At the PBEsol level, B1 Ga2 In2 N1 P4 in #8 shows a mass per unit volume of 4.776 g/cm³, an average nearest-neighbour interatomic distance of 2.104 Å, a lattice parameter a of 12.09 Å, a unit cell dimension b of 3.693 Å, a c-axis lattice parameter of 9.231 Å and a lattice angle β of the conventional cell of 119.1 deg.
At the r2SCAN+D3(BJ) level, Ag1 As1 Au1 O4 P1 in #6 shows a mass per unit volume of 6.499 g/cm³, an average nearest-neighbour interatomic distance of 1.764 Å, a lattice parameter a of 5.371 Å, a unit cell dimension b of 2.819 Å, a c-axis lattice parameter of 16.11 Å and a lattice angle β of the conventional cell of 95.99 deg.
According to HSE06+D3, Br2 Sb2 Se1 Te1 in #6 has a mass per unit volume of 5.278 g/cm³, an average nearest-neighbour interatomic distance of 2.837 Å, a mean Te–neighbor distance (3 nearest neighbors) of 2.951 Å and a mean Se–neighbor distance (3 nearest neighbors) of 2.763 Å.
According to r²SCAN, Ca2LaYGa4Si3Ge in Cm has a mass per unit volume of 4.717 g/cm³, an average nearest-neighbour interatomic distance of 2.626 Å, a lattice parameter a of 19.34 Å, a unit cell dimension b of 4.102 Å, a c-axis lattice parameter of 7.090 Å and a lattice angle β of the conventional cell of 111.4 deg.
At the HSE06+D3 level, Be3Se2S in C2/m shows a mass per unit volume of 3.419 g/cm³, an average nearest-neighbour interatomic distance of 2.125 Å, a lattice parameter a of 6.163 Å, a unit cell dimension b of 10.67 Å, a c-axis lattice parameter of 6.410 Å and a lattice angle β of the conventional cell of 90.68 deg.
According to r²SCAN, Co1 Cu3 Ni1 Ru2 in #44 has a mass per unit volume of 10.06 g/cm³, an average nearest-neighbour interatomic distance of 2.518 Å, a lattice parameter a of 2.518 Å, a unit cell dimension b of 3.695 Å, a c-axis lattice parameter of 18.10 Å and a mean Ni–neighbor distance (12 nearest neighbors) of 2.565 Å.
At the HSE06 level, O2 Sr1 Zn1 in #63 shows a mass per unit volume of 5.548 g/cm³, an average nearest-neighbour interatomic distance of 2.122 Å, a lattice parameter a of 3.342 Å, a unit cell dimension b of 11.39 Å, a c-axis lattice parameter of 5.816 Å and a mean Sr–neighbor distance (6 nearest neighbors) of 2.588 Å.
At the PBEsol level, Al3 Cu7 Pd2 in #44 shows a mass per unit volume of 8.160 g/cm³, an average nearest-neighbour interatomic distance of 2.553 Å, a lattice parameter a of 3.705 Å, a unit cell dimension b of 11.25 Å, a c-axis lattice parameter of 7.213 Å and a mean Al–neighbor distance (12 nearest neighbors) of 2.608 Å.
According to PBEsol, SnGeTe3S in P1 has a mass per unit volume of 5.316 g/cm³, an average nearest-neighbour interatomic distance of 2.472 Å, a lattice parameter a of 5.624 Å, a unit cell dimension b of 6.006 Å, a c-axis lattice parameter of 6.716 Å and a mean S–neighbor distance (2 nearest neighbors) of 2.346 Å.
According to r²SCAN, As2 Ga1 In3 P1 Sb1 in #5 has a mass per unit volume of 5.357 g/cm³, an average nearest-neighbour interatomic distance of 2.569 Å, a lattice parameter a of 8.562 Å, a unit cell dimension b of 24.25 Å, a c-axis lattice parameter of 6.052 Å and a lattice angle β of the conventional cell of 135.0 deg.
According to r²SCAN, O5 S1 W2 in #99 has a mass per unit volume of 5.532 g/cm³, an average nearest-neighbour interatomic distance of 1.878 Å, a lattice parameter a of 5.207 Å, a mean nearest-neighbour distance of O of 1.861 Å and a mean nearest-neighbour distance of S of 2.113 Å.
According to r²SCAN, Au2HgO4 in I41/a has a mass per unit volume of 11.74 g/cm³, an average nearest-neighbour interatomic distance of 2.069 Å, a lattice parameter a of 6.035 Å, a c-axis lattice parameter of 10.23 Å and a mean Au–neighbor distance (4 nearest neighbors) of 2.008 Å.
According to r²SCAN, Ca1 Cd1 Cu4 O6 in #25 has a mass per unit volume of 5.787 g/cm³, an average nearest-neighbour interatomic distance of 1.940 Å, a lattice parameter a of 4.032 Å, a unit cell dimension b of 10.11 Å, a c-axis lattice parameter of 3.540 Å and a mean Ca–neighbor distance (6 nearest neighbors) of 2.393 Å.
According to r²SCAN, Cr1 Fe16 Mo3 Rh4 in #215 (remark: doubtful) has a mass per unit volume of 8.928 g/cm³, an average nearest-neighbour interatomic distance of 2.507 Å, a lattice parameter a of 6.738 Å, a mean Cr–neighbor distance (16 nearest neighbors) of 2.820 Å and a mean Mo–neighbor distance (16 nearest neighbors) of 2.826 Å.
At the HSE06 level, BeAg2SnTe3S in P1 shows a mass per unit volume of 5.659 g/cm³, an average nearest-neighbour interatomic distance of 2.403 Å, a lattice parameter a of 6.136 Å, a unit cell dimension b of 6.277 Å, a c-axis lattice parameter of 7.172 Å and a mean nearest-neighbour distance of S of 2.079 Å.
According to r²SCAN, Cd1 Ga2 In3 Zr10 in #42 has a mass per unit volume of 7.233 g/cm³, an average nearest-neighbour interatomic distance of 2.865 Å, a lattice parameter a of 5.452 Å, a unit cell dimension b of 15.98 Å, a c-axis lattice parameter of 15.90 Å and a mean Cd–neighbor distance (10 nearest neighbors) of 3.078 Å.